Simulation summary

When trigonal Sn$_3$S$_5$Te (P31m, No. 157) is calculated with r2SCAN+rVV10, the density is 4.748 g/cm³, the mean distance to the nearest neighbour is 2.597 Å, the lattice constant a is 6.470 Å, the lattice constant c is 6.213 Å and the mean distance from the Sn site to its 6 nearest neighbours is 2.637 Å.
We ran r2SCAN+rVV10 on Mo3S5Se (Cm) and found that its density is 5.207 g/cm³, its mean distance to the nearest neighbour is 2.379 Å, its lattice constant a is 13.38 Å, its lattice constant b is 3.240 Å, its lattice constant c is 8.425 Å and its β of the conventional cell is 113.0 °.
When rhombohedral Ga$_2$Se$_2$Te (R$\bar{3}$m, No. 166) is calculated with r2SCAN+rVV10, the density is 5.981 g/cm³, the mean distance to the nearest neighbour is 2.589 Å, the lattice constant a is 3.777 Å, the lattice constant c is 28.66 Å and the mean distance from the Ga site to its 6 nearest neighbours is 2.730 Å.
We ran r²SCAN on hexagonal Mo$_6$As$_5$P (P$\bar{6}$2m, No. 189) and found that its density is 8.564 g/cm³, its mean distance to the nearest neighbour is 2.508 Å, its lattice constant a is 5.770 Å, its lattice constant c is 6.598 Å, its mean distance from P to its 6 nearest neighbours is 2.482 Å and its mean distance from As to its 6 nearest neighbours is 2.545 Å.